1. AsBrTa (space group No. 187), lattice parameters set to TaAsI values: PBE+D3(BJ) mean distance to the nearest neighbour 2.667 Å, mean distance from the Br site to its 3 nearest neighbours 2.701 Å
2. MgO₅Zn₄ (space group No. 12), uniaxial ε_[001] = +2.25%, ε⊥ = 0: r²SCAN mean distance to the nearest neighbour 2.131 Å, shortest distance from O to its first shell of neighbours 2.122 Å, longest distance from O to its first shell of neighbours 2.162 Å